{"formula": "K2SbF5", "sg": "Cmcm", "case": "electrons", "xc": "r2SCAN with spin–orbit coupling", "Seebeck coefficient at 300 K (doping 1e+18 per cm³) [μV/K]": -570, "Seebeck coefficient at 300 K (doping 1e+19 per cm³) [μV/K]": -372, "Seebeck coefficient at 300 K (doping 1e+20 per cm³) [μV/K]": -185, "Seebeck coefficient at 300 K (doping 1e+21 per cm³) [μV/K]": -67}